Calculated properties

Formula, Space group, System, Functional, Theoretical Eg (direct) [eV]
(11-20)-oriented GaCdSbTe surface, "R3m, no. 160", 6.6-Å-thick slab, HSE06, 1.389